First-principles data

Calculations on LaCu2InO4 in P-3m1 with HSE12s+SOC yield a computed band gap of 1.79 eV.

With PBEsol, we obtain for Ir substituting for Si (site 2 of 2) in SiO2 in C2/c (1 in 18) a net spin moment of the cell of 1 μB and a largest spin moment on one atom of 0.366 μB.

With MS0, we obtain for Fe2Pd6V in Fmmm (remark: doubtful: it includes the strain energy of another functional's geometry) an energy of formation of -0.28 eV/atom.

Calculations on Co substituting for Si in Zr2Si in I4/mcm (1 in 8) with HSE06 yield a density of states within about 0.4 eV of the Fermi level of 0.566 states/eV per atom.